Calculated properties

compound & space group & system & theory & remark & result \\
\hline
tetragonal strontium titanate & I4/mcm & Ag$_{Ti}$, overall spin moment 1 μB when the defect charge is 0, 2 μB when it is -1 & HSE06 & one charge is never the lowest (negative U); depends on the cell's size; may include a distortion of the host itself; such values missed their lab check & PL FWHM (0 K, electron capture, initial charge 0) 0.60 eV \\
monoclinic HfO2 & P21/c & N on O's site next to N on O's site, on the O site with 3 Hf neighbours at a mean 2.08 Å and the O site with 3 Hf neighbours at a mean 2.08 Å, net spin 0 μB at charge 0 and 1 μB at charge -1, in a metastable form at charge -1 & DD-r2SCAN & it has rearranged away from the named sites; one charge is never the lowest (negative U); the host also self-traps holes; such values missed their lab check & full width at half maximum of the emission band at 0 K for hole capture at charge -1 0.52 eV \\
4H-silicon carbide & - & Si$_{C}$–Mg$_{Si}$, Si at the h site, C at the k site, total moment 1 μB for q = +1 and 0 μB for q = 0, metastable geometry for q = 0 & r²SCAN & it has rearranged away from the named sites; one charge is never the lowest (negative U); such values missed their lab check & PL FWHM (0 K, electron capture, initial charge +1) 0.37 eV \\
cubic indium oxide & - & As$_{O}$, overall spin moment 1 μB when the defect charge is +4, 0 μB when it is +3 & HSE06 & it has rearranged away from the named sites; one charge is never the lowest (negative U); the host also self-traps holes; such values missed their lab check & full width at half maximum of the emission band at 0 K for hole capture at charge +3 0.38 eV \\
diamond cubic silicon & Fd$\bar{3}$m & Te$_{Si}$–Bi$_{Si}$, overall spin moment 0 μB when the defect charge is +1, 1 μB when it is 0 & DD-r2SCAN & it has rearranged away from the named sites; such values missed their lab check & PL FWHM (0 K, electron capture, initial charge +1) 0.06 eV; full width at half maximum of the emission band at 0 K for hole capture at charge 0 0.07 eV \\
monoclinic zirconia & - & Cu$_{Zr}$, overall spin moment 0 μB when the defect charge is -1, 1 μB when it is -2 & HSE06 & the spin is unsure; such values missed their lab check & PL FWHM (0 K, electron capture, initial charge -1) 0.59 eV \\
monoclinic gallium oxide & - & V$_{O}$–Ti$_{Ga}$, Ga site with 6 O neighbours at a mean 2.00 Å and O site with 3 Ga neighbours at a mean 1.87 Å, magnetic moment 0 μ_B at q = +1 and 1 μ_B at q = 0 & HISS & the pair isn't bound at some charges; the host also self-traps holes; such values missed their lab check & full width at half maximum of the emission band at 0 K for hole capture at charge 0 0.55 eV \\
zinc-blende GaAs & F-43m & F on As's site, net spin 0 μB at charge +2 and 1 μB at charge +1 & r²SCAN & one charge is never the lowest (negative U); such values missed their lab check & PL FWHM (0 K, electron capture, initial charge +2) 0.10 eV \\